Calculated properties

Neutral antisite tin on the hafnium sublattice (SnHf) in Hf<sub>2</sub>CSn MAX phase (P6<sub>3</sub>/mmc) (32-atom host supercell, chemical potentials taken from the elemental phases) was studied in r2SCAN, where its formation energy E<sub>f</sub> equals 4.75 eV.

Within PET-OMat-S (machine-learned potential), neutral antisite tellurium on the molybdenum sublattice (TeMo) in hexagonal WMoTe<sub>4</sub> (tungsten molybdenum telluride) (P-6m2) (24-atom host supercell, chemical potentials taken from the elemental phases) (remark: doubtful: it includes the strain energy of another functional's geometry) is found to have a formation energy E<sub>f</sub> of 3.43 eV.

Within LDA, a neutral tungsten monovacancy (VW) in hexagonal WTaS<sub>4</sub> (tungsten tantalum sulfide) (P-6m2) (24-atom host supercell, chemical potentials taken from the elemental phases) (remark: doubtful: it includes the strain energy of another functional's geometry) is found to have a formation energy E<sub>f</sub> of 6.43 eV.

Neutral antisite platinum on the palladium sublattice (PtPd) in monoclinic PdPtSe<sub>2</sub>S<sub>2</sub> (P2<sub>1</sub>/c) (24-atom host supercell, chemical potentials taken from the elemental phases) was studied in LDA, where its formation energy E<sub>f</sub> equals 0.06 eV.

Within PET-OMat-S (machine-learned potential), neutral antisite indium on the antimony sublattice (InSb) (site 2 of 7) in rhombohedral In<sub>6</sub>GaSb<sub>7</sub> (indium gallium antimonide) (R3m) (42-atom host supercell, chemical potentials taken from the elemental phases) is found to have a formation energy E<sub>f</sub> of 1.21 eV.

Within PBE, neutral antisite titanium on the zirconium sublattice (TiZr) (4-fold site) in monoclinic HfZr<sub>2</sub>TiO<sub>8</sub> (hafnium zirconium titanium oxide) (Pm) (24-atom host supercell, chemical potentials taken from the elemental phases) is found to have a formation energy E<sub>f</sub> of 1.22 eV.

A neutral titanium monovacancy (VTi) in tetragonal TiN (titanium nitride) (I4/mmm) (Ti-rich chemical potentials, 32 atoms per supercell, biaxial ε<sub>∥</sub> = +3.6% in (001)) was studied in PBE+D2 (remark: doubtful: it includes the strain energy of another functional's geometry), where its formation energy E<sub>f</sub> equals 4.06 eV.

Within SCAN, a neutral gold monovacancy (VAu) in hexagonal CaAuAs (calcium gold arsenide) (P6<sub>3</sub>/mmc) (24-atom host supercell, chemical potentials taken from the elemental phases) (remark: doubtful: it includes the strain energy of another functional's geometry) is found to have a formation energy E<sub>f</sub> of 1.11 eV.

Within AM05, a neutral sulfur monovacancy (VS) in orthorhombic Zn<sub>3</sub>MgS<sub>2</sub>Se<sub>2</sub> (Amm2) (32-atom host supercell, chemical potentials taken from the elemental phases) (remark: doubtful: it includes the strain energy of another functional's geometry) is found to have a formation energy E<sub>f</sub> of 4.01 eV.

Neutral antisite antimony on the iodine sublattice (SbI) (site 2 of 2) in orthorhombic Sb<sub>2</sub>SSeI<sub>2</sub> (Pmn2<sub>1</sub>) (24-atom host supercell, chemical potentials taken from the elemental phases) was studied in PBE+D3, where its formation energy E<sub>f</sub> equals 2.29 eV.

A neutral Sr vacancy in SrAuSi3 (I4mm) (25-atom cell, from the pure elements) was studied in r2SCAN (remark: doubtful), where its formation energy E<sub>f</sub> equals 3.27 eV.

Within PBE, a neutral vacancy (VSi) in Si-II (32-atom host supercell, chemical potentials taken from the elemental phases) (remark: doubtful: it includes the strain energy of another functional's geometry) is found to have a formation energy E<sub>f</sub> of 0.92 eV. In experiments on Si (Fd-3m), the vacancy formation energy is 4 eV (high-purity bulk, annealed in hydrogen).

Within PBE, neutral interstitial oxygen (O<sub>i</sub>) in cubic SnMg<sub>4</sub>SiO<sub>8</sub> (F-43m) (28-atom host supercell, chemical potentials taken from the elemental phases) is found to have a formation energy E<sub>f</sub> of 1.59 eV.

Within SCAN, neutral antisite aluminum on the yttrium sublattice (AlY) in YAP (AlYO<sub>3</sub>) (40-atom host supercell, chemical potentials taken from the elemental phases) (remark: doubtful: it includes the strain energy of another functional's geometry) is found to have a formation energy E<sub>f</sub> of 3.89 eV.

A neutral iodine monovacancy (VI) in tetragonal Hf<sub>2</sub>Si<sub>2</sub>PI (P4mm) (24-atom host supercell, chemical potentials taken from the elemental phases) was studied in r2SCAN (remark: doubtful: it includes the strain energy of another functional's geometry), where its formation energy E<sub>f</sub> equals 2.75 eV.

A neutral nitrogen monovacancy (VN) (site 4 of 6) in monoclinic GaAl<sub>5</sub>N<sub>6</sub> (gallium aluminum nitride) (Cm) (24-atom host supercell, chemical potentials taken from the elemental phases) was studied in revPBE+D3(BJ) (remark: doubtful: it includes the strain energy of another functional's geometry), where its formation energy E<sub>f</sub> equals 4.70 eV.

A neutral Y-on-Sc antisite in YScAlN3 (P3m1) (24-atom cell, from the pure elements) was studied in PBE, where its formation energy E<sub>f</sub> equals 0.81 eV.

Within r2SCAN, a neutral palladium monovacancy (VPd) (12-fold site) in tetragonal Pd<sub>5</sub>CdAs (palladium cadmium arsenide) (P4/mmm) (28-atom host supercell, chemical potentials taken from the elemental phases) is found to have a formation energy E<sub>f</sub> of 1.28 eV.

Within PET-MAD-S 1.6 (machine-learned potential), neutral antisite arsenic on the indium sublattice (AsIn) (next to 3 As and 1 Sb) in rhombohedral Ga<sub>2</sub>In<sub>2</sub>SbAs<sub>3</sub> (R3m) (32-atom host supercell, chemical potentials taken from the elemental phases) is found to have a formation energy E<sub>f</sub> of 1.74 eV.

A neutral chlorine monovacancy (v<sub>Cl</sub>) (6-fold site) in Suzuki-type VLi<sub>6</sub>Cl<sub>8</sub> (30-atom host supercell, chemical potentials taken from the elemental phases) was studied in LDA, where its formation energy E<sub>f</sub> equals 5.00 eV.

Neutral antisite molybdenum on the tellurium sublattice (MoTe) (site 5 of 7) in trigonal Mo<sub>4</sub>SeTe<sub>7</sub> (P3m1) (36-atom host supercell, chemical potentials taken from the elemental phases) was studied in rev-vdW-DF2, where its formation energy E<sub>f</sub> equals 3.94 eV.

A neutral aluminum monovacancy (VAl) (site 3 of 3) in rhombohedral Al<sub>3</sub>GaO<sub>6</sub> (aluminum gallium oxide) (R3) (40-atom host supercell, chemical potentials taken from the elemental phases) was studied in MACE-MPA-0 (machine-learned potential), where its formation energy E<sub>f</sub> equals 11.81 eV.

Within MACE-MPA-0+D3(BJ) (machine-learned potential), a neutral Ga-on-P antisite (site 5 of 5) in Ga4Al2P5As (Pmm2) (48-atom cell, from the pure elements) is found to have a formation energy E<sub>f</sub> of 2.03 eV.

Within SevenNet-l3i5 (machine-learned potential), a neutral germanium monovacancy (VGe) (6-fold site) in rhombohedral Ge<sub>5</sub>SiN<sub>8</sub> (R-3m) (28-atom host supercell, chemical potentials taken from the elemental phases) is found to have a formation energy E<sub>f</sub> of 7.89 eV.